Calculated properties

HSE06 on r²SCAN+rVV10 geometries predicts that AlN with 50% cation-site Er doping in the layered-hexagonal (h-BN-type) phase, layers held planar (zero external stress, random alloy modelled by one Al24Er24N48 SQS) (remark: not checked against measurements; 4f levels left out) has a highest filled level relative to the wurtzite phase's (aligned at the anions) of 0.89 eV and a lowest empty level relative to the wurtzite phase's (aligned at the anions) of -0.46 eV. HSE06 on r²SCAN+rVV10 geometries predicts that zinc blende Zn0.67Mg0.33O doped with Ge on 2.08% of cation sites, charge-compensated by cation vacancies on 2.08% of cation sites (zero external stress, random alloy modelled by one Zn30Mg16GeO48 SQS) (remark: not checked against measurements) has a highest filled level relative to the wurtzite phase's (aligned at the anions) of 0.04 eV and a lowest empty level relative to the wurtzite phase's (aligned at the anions) of -0.14 eV. HSE06 on r²SCAN+rVV10 geometries gives zb-Al0.67Sc0.33N:Y with Y on 2.08% of cation sites (zero external stress, random alloy modelled by one Al31Sc16YN48 SQS) (remark: not checked against measurements) a highest filled level relative to the wurtzite phase's (aligned at the anions) of -0.05 eV and a lowest empty level relative to the wurtzite phase's (aligned at the anions) of -0.70 eV. HSE06 on r²SCAN+rVV10 geometries gives ZB AlN containing 16.7% calcium and 16.7% hafnium (cation basis) (zero external stress, random alloy modelled by one Al32Ca8Hf8N48 SQS) (remark: not checked against measurements) a highest filled level relative to the wurtzite phase's (aligned at the anions) of -0.28 eV and a lowest empty level relative to the wurtzite phase's (aligned at the anions) of -0.30 eV. HSE06 on r²SCAN+rVV10 geometries gives AlN with 45.8% cation-site Sc doping in the layered-hexagonal (h-BN-type) phase, layers held planar (zero external stress, random alloy modelled by one Al26Sc22N48 SQS) (remark: not checked against measurements) a highest filled level relative to the wurtzite phase's (aligned at the anions) of 1.15 eV and a lowest empty level relative to the wurtzite phase's (aligned at the anions) of -0.57 eV. HSE06 on r²SCAN+rVV10 geometries predicts that layered hexagonal (held flat) Al0.75Sc0.25N with Lu on 8.33% of the cation sites (stress-free, one quasi-random Al32Sc12Lu4N48 cell) (remark: not checked against measurements) has a highest filled level relative to the wurtzite phase's (aligned at the anions) of 1.32 eV and a lowest empty level relative to the wurtzite phase's (aligned at the anions) of -0.53 eV. HSE06 on r²SCAN+rVV10 geometries gives layered hexagonal GaN co-doped with 25 cat% Mg and 25 cat% Zr, held flat (zero external stress, random alloy modelled by one Ga24Mg12Zr12N48 SQS) (remark: not checked against measurements) a highest filled level relative to the wurtzite phase's (aligned at the anions) of 0.32 eV and a lowest empty level relative to the wurtzite phase's (aligned at the anions) of -0.32 eV. HSE06 on r²SCAN+rVV10 geometries predicts that layered hexagonal (held flat) Al0.67Sc0.33N with Si on 6.25% of the cation sites and compensating vacancies on 2.08% of the cation sites (stress-free, one quasi-random Al28Sc16Si3N48 cell) (remark: not checked against measurements) has a highest filled level relative to the wurtzite phase's (aligned at the anions) of 0.57 eV and a lowest empty level relative to the wurtzite phase's (aligned at the anions) of -0.52 eV. HSE06 on r²SCAN+rVV10 geometries gives Ga0.75Sc0.25N with 2.08% cation-site In doping in the layered-hexagonal (h-BN-type) phase, layers held planar (zero external stress, random alloy modelled by one Ga35Sc12InN48 SQS) (remark: not checked against measurements) a highest filled level relative to the wurtzite phase's (aligned at the anions) of 0.80 eV and a lowest empty level relative to the wurtzite phase's (aligned at the anions) of -0.01 eV. HSE06 on r²SCAN+rVV10 geometries predicts that layered hexagonal AlN co-doped with 12.5 cat% Ca and 12.5 cat% Zr, held flat (zero external stress, random alloy modelled by one Al36Ca6Zr6N48 SQS) (remark: not checked against measurements) has a highest filled level relative to the wurtzite phase's (aligned at the anions) of 0.39 eV and a lowest empty level relative to the wurtzite phase's (aligned at the anions) of 0.12 eV. HSE06 on r²SCAN+rVV10 geometries predicts that zinc blende AlN with Zn on 16.7% of the cation sites and Hf on 16.7% of the cation sites (stress-free, one quasi-random Al32Zn8Hf8N48 cell) (remark: not checked against measurements) has a highest filled level relative to the wurtzite phase's (aligned at the anions) of -0.38 eV and a lowest empty level relative to the wurtzite phase's (aligned at the anions) of -0.51 eV. HSE06 on r²SCAN+rVV10 geometries predicts that Al0.75Sc0.25N with 2.08% cation-site Y doping in the layered-hexagonal (h-BN-type) phase, layers held planar (zero external stress, random alloy modelled by one Al35Sc12YN48 SQS) (remark: not checked against measurements) has a highest filled level relative to the wurtzite phase's (aligned at the anions) of 1.33 eV and a lowest empty level relative to the wurtzite phase's (aligned at the anions) of -0.43 eV.